Simulation summary

At the r2SCAN+rVV10 level, Ag4RbBr7 (Immm) shows a dNN(Ag–Br) of 2.60 Å and a dNN(Rb–Br) of 3.73 Å.